{"compound": "HfNi2As2", "space_group": "P-3m1", "method": "r2SCAN+rVV10", "mean atomic volume [A^3/atom]": 15.7}
{"compound": "Ta2Ni5", "space_group": "Ibam", "method": "EAM (force field)", "mean atomic volume [A^3/atom]": 12.6}
{"compound": "SrCa2Cu3O6", "space_group": "C2/m, monoclinic", "method": "HSE12s+SOC", "mean atomic volume [A^3/atom]": 12.1}
{"compound": "Ag3AuAl4O8", "space_group": "Imm2, orthorhombic", "method": "r²SCAN", "mean atomic volume [A^3/atom]": 11.0}